First-principles data

crystal, space group, system, functional, remark, result
Nb3TiC2Sn2, P3m1, "Al substituting for Sn (next to 6 Nb and 6 Sn), 1 in 8", DFT (r2SCAN), -, lattice constant a 3.201 Å; lattice constant c 13.91 Å; mean distance from the doped site to its 12 nearest neighbours 3.072 Å; change in volume per atom -1.590 %
hexagonal CaZr₃N₄, P6₃/mmc, -, DFT (r2SCAN), -, lattice constant a 3.266 Å; lattice constant c 21.87 Å
monoclinic Zr₃Cu₄Al₂, C2/m, -, DFT (r2SCAN), -, lattice constant a 9.879 Å; lattice constant b 4.177 Å; lattice constant c 7.991 Å; density 6.526 g/cm³; mean distance to the nearest neighbour 2.540 Å; β of the conventional cell 116.1 °
tetragonal K₃MnH₅, I4/mcm, -, DFT (r2SCAN), not the ground state, lattice constant a 7.533 Å; lattice constant c 11.61 Å
rhombohedral In₄Te₂SeS, R3m, -, r2SCAN+D3(BJ), -, lattice constant a 4.145 Å; lattice constant c 51.13 Å
tetragonal SrMg₂SnSi, I4mm, "tin-site gallium (Ga_Sn), 1 out of 5", DFT (r2SCAN), -, lattice constant a 4.601 Å; lattice constant c 11.74 Å; mean distance from the doped site to its 5 nearest neighbours 2.729 Å; change in volume per atom -1.745 %
tetragonal Ba₂SrGa, P4/mmm, -, DFT (r2SCAN), -, lattice constant a 4.200 Å; lattice constant c 10.65 Å
hexagonal Ta₂NbWS₈, P6̄m2, -, r2SCAN+rVV10, -, lattice constant a 3.288 Å; lattice constant c 24.69 Å
monoclinic LuMn₄Al₈, C2/m, -, DFT (r2SCAN), -, lattice constant a 9.969 Å; lattice constant b 8.704 Å; lattice constant c 4.862 Å
monoclinic NiGa₂Al, P2₁/m, -, DFT (PBEsol), -, lattice constant a 3.530 Å; lattice constant b 7.547 Å; lattice constant c 4.651 Å
Ti2Cu3Al, P63/mmc, "Ga substituting for Al, 1 in 6", DFT (r2SCAN), -, lattice constant a 4.942 Å; lattice constant c 7.878 Å; mean distance from the doped site to its 6 nearest neighbours 2.462 Å; change in volume per atom -0.149 %
tetragonal Pd₂AuIn₂, P4/mbm, -, DFT (r2SCAN), -, lattice constant a 7.423 Å; lattice constant c 3.316 Å; density 11.62 g/cm³; mean distance to the nearest neighbour 2.717 Å; shortest distance between two atoms 2.678 Å
alpha-CuGaO₂, -, "gallium-site vanadium, with 14.3% vanadium", DFT (r2SCAN), -, lattice constant a 2.987 Å; lattice constant c 17.16 Å; mean distance from the doped site to its 6 nearest neighbours 2.026 Å; change in volume per atom 0.672 %
W2Mo5CrN8, P3m1, "P substituting for N (site 2 of 8), 3.12% P", DFT (r2SCAN), -, lattice constant a 2.840 Å; lattice constant c 22.73 Å; mean distance from the doped site to its 6 nearest neighbours 2.267 Å; change in volume per atom 1.466 %
cubic Mn₃Co, Fm3̄m, "manganese-site iron (Fe_Mn) (next to 8 Mn), 1 out of 24", DFT (PBEsol), doubtful, lattice constant a 5.614 Å; mean distance from the doped site to its 8 nearest neighbours 2.420 Å; change in volume per atom 0.087 %
tetragonal IrO₂, P4₂/mnm, "iridium-site niobium (Nb_Ir), 1 out of 8", DFT (r2SCAN), -, lattice constant a 4.536 Å; lattice constant c 3.149 Å; mean distance from the doped site to its 6 nearest neighbours 1.982 Å; change in volume per atom 1.775 %
hexagonal Ti₂V₂AlN₃, P6₃/mmc, -, DFT (r2SCAN), -, lattice constant a 2.935 Å; lattice constant c 22.84 Å
trigonal Cd₂ZnS₂Te, P3m1, -, DFT (r2SCAN), -, lattice constant a 4.182 Å; lattice constant c 10.46 Å; density 5.051 g/cm³; mean distance to the nearest neighbour 2.532 Å; shortest distance between two atoms 2.494 Å
monoclinic Fe₆PtNi₂, C2/m, "platinum-site silver (Ag_Pt), 1 out of 4", DFT (PBEsol), -, lattice constant a 11.21 Å; lattice constant b 3.556 Å; lattice constant c 5.575 Å; mean distance from the doped site to its 12 nearest neighbours 2.581 Å; change in volume per atom 0.213 %
rhombohedral Sc₃InGaN₅, R3m, "indium-site cadmium (Cd_In), 1 out of 4", DFT (r2SCAN), -, lattice constant a 3.177 Å; lattice constant c 38.66 Å; mean distance from the doped site to its 6 nearest neighbours 2.368 Å; change in volume per atom 0.357 %
GeI2, R-3m, "Te substituting for I (site 2 of 3), 4.17% Te", rev-vdW-DF2, -, lattice constant a 4.209 Å; lattice constant c 20.80 Å; mean distance from the doped site to its 3 nearest neighbours 2.857 Å; change in volume per atom -1.116 %
tetragonal La₈Rh₅Ag, I4̄, -, DFT (r2SCAN), -, lattice constant a 9.171 Å; lattice constant c 8.892 Å
orthorhombic Ta₆RhPt₅, Immm, -, DFT (r2SCAN), -, lattice constant a 3.969 Å; lattice constant b 8.138 Å; lattice constant c 11.91 Å; density 18.69 g/cm³; mean distance to the nearest neighbour 2.803 Å; shortest distance between two atoms 2.799 Å
monoclinic AgHgPS₄, Pc, "sulfur-site chlorine (Cl_S) (site 1 of 4), 1 out of 16", DFT (r2SCAN), -, lattice constant a 6.426 Å; lattice constant b 6.516 Å; lattice constant c 10.06 Å; mean distance from the doped site to its nearest neighbour 2.101 Å; change in volume per atom 3.520 %
trigonal AlB₅N₆, P3m1, "boron-site silicon (Si_B) (site 3 of 5), with 5% silicon", DFT (r2SCAN), -, lattice constant a 2.663 Å; lattice constant c 13.29 Å; mean distance from the doped site to its 4 nearest neighbours 1.730 Å; change in volume per atom 2.475 %
palmierite-type Sr₃V₂O₈, -, "vanadium-site niobium (Nb_V), 1 out of 4", DFT (r2SCAN), -, lattice constant a 5.691 Å; lattice constant c 20.11 Å; mean distance from the doped site to its 4 nearest neighbours 1.834 Å; change in volume per atom 2.914 %
Ba2LaNbO6, I4/m, -, DFT (PBEsol), -, lattice constant a 6.022 Å; lattice constant c 8.714 Å
monoclinic Gd₂O₃, -, "gadolinium-site tantalum (Ta_Gd) (site 1 of 3), 1 out of 12", DFT (PBEsol), -, lattice constant a 13.79 Å; lattice constant b 3.524 Å; lattice constant c 8.648 Å; mean distance from the doped site to its 7 nearest neighbours 2.187 Å; change in volume per atom -2.340 %
cubic WNi₃, Pm3̄n, "nickel-site platinum (Pt_Ni), with 8.33% platinum", DFT (r2SCAN), -, lattice constant a 4.597 Å; mean distance from the doped site to its 14 nearest neighbours 2.712 Å; change in volume per atom 3.149 %
Ba2AgIn2, C2/m, "Mg substituting for In (3-fold site), 1 in 12", DFT (r2SCAN), -, lattice constant a 12.75 Å; lattice constant b 5.352 Å; lattice constant c 10.32 Å; mean distance from the doped site to its 3 nearest neighbours 2.893 Å; change in volume per atom -0.104 %
tetragonal Hf₂WGa₂, P4/mbm, -, DFT (r2SCAN), -, lattice constant a 6.893 Å; lattice constant c 3.658 Å; density 13.00 g/cm³; mean distance to the nearest neighbour 2.584 Å; shortest distance between two atoms 2.461 Å
TaSiP, P4/nmm, -, DFT (r2SCAN), -, lattice constant a 3.425 Å; lattice constant c 7.714 Å; density 8.808 g/cm³; mean distance to the nearest neighbour 2.551 Å; shortest distance between two atoms 2.422 Å